First-principles data

At the DD-PBE0 on HSE06 geometries level, Ir on the Al site (Ir_Al) in α-Al2O3 in R-3c (charge +1, spin 1/2, about C3 symmetry, nucleus: O with 3 Al at 1.85 to 2.01 Å and 1 Ir at 1.97 Å, 1.97 Å from the atom with the most spin, mean of 3 alike) shows a Fermi contact hyperfine coupling a_iso of ¹⁷O of -5.94 MHz, an axial component of the ¹⁷O hyperfine tensor, (A∥ − A_iso)/2 of -9.05 MHz, a ¹⁷O C_Q of -4.98 MHz and a Voronoi spin population of the atom of 0.048 electrons.
According to r2SCAN+rVV10, the band of the O-H stretch of OH bonded to Hf (the 2nd highest in wavenumber of 3 such; one mode per cell) at the reacting site before the step Hf-O-H* + TiCl4 → Hf-O-TiCl3* + HCl (earlier: HfCl4 binds at O-H and loses Cl as HCl, then H2O replaces the grafted group's Cl with OH, releasing HCl (three times)) on low-cristobalite SiO2(101) (single-silanol coverage: 4.9 nm⁻²) (simulation cell of 1.6 nm²) (remark: not checked against measurements) has a per-cell infrared absorption intensity for light polarized normal to the surface of 0.3 km/mol.
According to r2SCAN+rVV10, one N2 molecule in LaAlO3 glass (at one cell's bottleneck, in a ring of 5 Al and 5 O atoms, centred 1.68 Å from the nearest atom of the undisturbed glass, closest contact N to O 2.39 Å, at the transition state) (remark: a learned potential made the glass; bonds of the glass change) has a rigid-host harmonic ω_max of the guest of 2370 cm-1, a 2nd highest harmonic vibrational wavenumber of the guest in the rigid glass of 360 cm-1, a 3rd highest harmonic frequency from the guest-only partial Hessian of 320 cm-1, a 4th highest harmonic frequency of the guest (host atoms fixed) of 280 cm-1 and a 5th highest harmonic frequency of the guest (host atoms fixed) of 230 cm-1.
At the ωB97M-V//ωB97X-D3(BJ) level, the gas-phase ion-pair formation e⁻ + NbCl4(OiPr) → NbCl4⁻ + OiPr⁺ (rearranged) + e⁻ (remark: not checked against measurements) shows a reaction threshold energy from thermochemistry at 0 K of 6.13 eV.
At the DFT-r2SCAN level, Ce_Zn-doped MgZnO2 (Pmc21) at 6.25% site fraction, 1.3×10²¹ Ce/cm³ (ordered-alloy model without spin-orbit coupling, periodic arrangement of neutral dopant atoms, undoped bulk r2SCAN cell dimensions) (remark: the same calculation in HSE06 missed its lab check; dopant states pin the Fermi level, so the carrier count is an estimate) shows an optical (conductivity) effective mass of electrons in the a direction (undoped host, RBA, same carrier density) of 0.479 m_e, an electron optical effective mass along b from the rigid bands of the pristine host at equal carrier density of 0.498 m_e and an optical effective mass along the c axis (undoped host, rigid bands, same electron concentration) of 0.488 m_e.
At the DFT-r2SCAN level, the complex formed by a C monovacancy and N on the C site (V_C–N_C) in 3C-SiC in F-43m (3C polytype, charge -1, Cs symmetry, atom: the defect's N, with 3 Si as neighbours) shows a largest wavenumber from the one-atom partial Hessian (rest of the lattice frozen) of 714 cm-1, a ν̃_E (intermediate-stiffness axis, all other atoms fixed) of 708 cm-1 and an Einstein-oscillator wavenumber ν̃_E for one atom vibrating along its axis of smallest force constant in an otherwise rigid lattice of 455 cm-1.
According to PBEsol on rescaled r2SCAN geometries, the bound Cl–vacancy pair, with the vacancy on the Si site, in Mo3Si in Pm-3n (nearest neighbors of Cl: 12 Mo) (remark: not checked against measurements) has a binding energy of interstitial chlorine to the vacancy excluding ZPE (positive for attraction) of 6.24 eV and an E_b(Cl–vacancy) for interstitial Cl (positive = bound, incl. r²SCAN ZPE) of 6.29 eV.
At the r2SCAN+rVV10 level, an α-In2Se3-type monolayer of AlInS3 (S-Al-S-In-S from the bottom) (polar phase with the 4-coordinated metal on the bottom, coherent switching at fixed cell from the state with the 4-fold metal below and 6-fold above, s: path length over all atoms) (remark: not checked against measurements) shows a vacuum-to-vacuum electrostatic potential step (top minus bottom, s = 0.34 Å) of -1.96 V, a vacuum-to-vacuum electrostatic potential step (top minus bottom, s = 0.68 Å) of -1.84 V, a vacuum-to-vacuum electrostatic potential step (top minus bottom, s = 1.13 Å) of -1.57 V, a vacuum-to-vacuum electrostatic potential step (top minus bottom, s = 1.48 Å) of -1.30 V, a vacuum-to-vacuum electrostatic potential step (top minus bottom, s = 1.85 Å) of -0.90 V and a vacuum-to-vacuum electrostatic potential step (top minus bottom, s = 2.25 Å) of -0.33 V.